orthorhombic intermetallic La₃Zn₃In₂ (Cmcm); r²SCAN; volume-normalized absorption cross section of a small nanosphere in water (400–700 nm): 18 μm²/μm³; volume-normalized absorption cross section of a small nanosphere in water (700–1350 nm): 4.9 μm²/μm³
tetragonal intermetallic BaFeZnGa₂ (P4/mmm); r²SCAN; volume-normalized absorption cross section of a small nanosphere in water (400–700 nm): 13 μm²/μm³; volume-normalized absorption cross section of a small nanosphere in water (700–1350 nm): 3.6 μm²/μm³
rhombohedral lanthanum yttrium sulfide (LaYS₂) (R3̄m); r²SCAN; volume-normalized absorption cross section of a small nanosphere in water (400–700 nm): 58 μm²/μm³; volume-normalized absorption cross section of a small nanosphere in water (700–1350 nm): 5.1 μm²/μm³
orthorhombic intermetallic Ba₃Au₈ (Immm); r²SCAN; volume-normalized absorption cross section of a small nanosphere in water (400–700 nm): 26 μm²/μm³; volume-normalized absorption cross section of a small nanosphere in water (700–1350 nm): 7.5 μm²/μm³
tetragonal intermetallic LaSc₄Au₅ (P4/mmm); r²SCAN; volume-normalized absorption cross section of a small nanosphere in water (400–700 nm): 27 μm²/μm³; volume-normalized absorption cross section of a small nanosphere in water (700–1350 nm): 7.8 μm²/μm³
monoclinic La₆NSe₃S₂ (C2/m); r2SCAN+rVV10; volume-normalized absorption cross section of a small nanosphere in water (400–700 nm): 23 μm²/μm³; volume-normalized absorption cross section of a small nanosphere in water (700–1350 nm): 18 μm²/μm³
CoNiPt2 (Cmmm); r²SCAN; volume-normalized absorption cross section of a small nanosphere in water (400–700 nm): 13 μm²/μm³; volume-normalized absorption cross section of a small nanosphere in water (700–1350 nm): 3.6 μm²/μm³
tetragonal strontium copper germanide (SrCu₂Ge₂) (I4/mmm); r²SCAN; volume-normalized absorption cross section of a small nanosphere in water (400–700 nm): 17 μm²/μm³; volume-normalized absorption cross section of a small nanosphere in water (700–1350 nm): 12 μm²/μm³
orthorhombic intermetallic Mg₈Ga₂Al (Immm); r²SCAN; volume-normalized absorption cross section of a small nanosphere in water (400–700 nm): 6.2 μm²/μm³; volume-normalized absorption cross section of a small nanosphere in water (700–1350 nm): 2.8 μm²/μm³
trigonal intermetallic YAgAu₂Zn₂ (P3̄m1); r²SCAN; volume-normalized absorption cross section of a small nanosphere in water (400–700 nm): 26 μm²/μm³; volume-normalized absorption cross section of a small nanosphere in water (700–1350 nm): 3.7 μm²/μm³
Mg2In8Sn (C2/m); r²SCAN; volume-normalized absorption cross section of a small nanosphere in water (400–700 nm): 5.9 μm²/μm³; volume-normalized absorption cross section of a small nanosphere in water (700–1350 nm): 1.4 μm²/μm³
orthorhombic Pt₃GeBi₂ (Cmcm); r²SCAN; volume-normalized absorption cross section of a small nanosphere in water (400–700 nm): 17 μm²/μm³; volume-normalized absorption cross section of a small nanosphere in water (700–1350 nm): 3.1 μm²/μm³
tetragonal intermetallic Sc₂RhGa₅ (I4/mmm); r²SCAN; volume-normalized absorption cross section of a small nanosphere in water (400–700 nm): 14 μm²/μm³; volume-normalized absorption cross section of a small nanosphere in water (700–1350 nm): 4.5 μm²/μm³
tetragonal intermetallic Sr₄RhAu (P4/mmm); r²SCAN; volume-normalized absorption cross section of a small nanosphere in water (400–700 nm): 41 μm²/μm³; volume-normalized absorption cross section of a small nanosphere in water (700–1350 nm): 5.6 μm²/μm³
Ca2PtZn3 (P63/mmc); r²SCAN; volume-normalized absorption cross section of a small nanosphere in water (400–700 nm): 24 μm²/μm³; volume-normalized absorption cross section of a small nanosphere in water (700–1350 nm): 6.3 μm²/μm³
monoclinic intermetallic Pd₈AgBi₂ (C2/m); r²SCAN; volume-normalized absorption cross section of a small nanosphere in water (400–700 nm): 17 μm²/μm³; volume-normalized absorption cross section of a small nanosphere in water (700–1350 nm): 4.5 μm²/μm³